Q: What does r²SCAN+rVV10 give for CdPb3S4 in Pm-3m (remark: doubtful: the cell and its end members may not have kept one structure)?
A: The ΔH_mix relative to PbS (Fm-3m) and CdS (Fm-3m) is 56.94 meV per atom.

Task: estimate the optB88-vdW result for the cadmium lead sulfide CdPbS2 in P4/mmm, No. 123 (remark: doubtful: it includes the strain energy of another functional's geometry).
Answer: ΔH_mix relative to PbS (Fm-3m) and CdS (Fm-3m) 64.91 meV per atom